DFT results

| Compound | Symmetry | System | Functional | Remark | Result |
|---|---|---|---|---|---|
| La3InGe | Fmmm, orthorhombic | - | HSE06 | doubtful: it includes the strain energy of another functional's geometry | formation energy -0.67 eV per atom |
| YHfCu4 | P4/mmm, tetragonal | - | PBEsol | - | volume 15.7 Å³ per atom |
| MgLa2GeO6 | R-3 | Zr substituting for La, 1 in 6 | r²SCAN | - | computed widest gap near the Fermi level 4.309 eV; computed gap between filled and empty levels 0.000 eV |
| Au2Zn2In (100) surface | P4/mbm, tetragonal | 3.9 Å thick film | HISS+SOC | doubtful: it includes the strain energy of another functional's geometry | surface energy 0.92 J/m² |
| Rb2PdF3Cl (110) surface | Amm2, orthorhombic | 3.5 Å thick film | r2SCAN+SOC | - | ionization potential 5.14 eV |
| FeCoNi3 | R3m | (11-20) surface, 6.1 Å film | r²SCAN | - | work function 4.25 eV |
| Sc2TiGa9 | P4/mmm | neutral Ti-on-Ga antisite (site 3 of 4), 24-atom cell, from the pure elements | PET-OMat-S (machine-learned potential) | - | formation energy 0.25 eV |
| Mg12Sc | I4/mmm | - | LDA | - | density of states within about 0.4 eV of the Fermi level 0.492 states/eV per atom |